1. an adatom of Mn on free-standing monolayer 2H-MoS2: HSE q at EF = E_VBM + Eg/2 1 e, most positive stable charge state 1 e, lowest stable charge state 0.00 e
2. an adatom of Ge on free-standing monolayer h-BN: rev-vdW-DF2 q at EF = E_VBM + Eg/2 0.00 e
3. NH₃ at an sulfur site in freestanding monolayer 2H-WS₂: HSE q at EF = E_VBM + Eg/2 0.00 e, most positive stable charge state 1 e, lowest stable charge state -1 e